First-principles data

Compound; Symmetry; Method; r²SCAN coefficient of thermal expansion along the direction of lowest expansion at 300 K [ppm/K]; Maximum coefficient of linear thermal expansion in any direction at 300 K (r2SCAN) [ppm/K]
Li6BeO4; P63mc; DFT-r2SCAN; 15.8; 20.3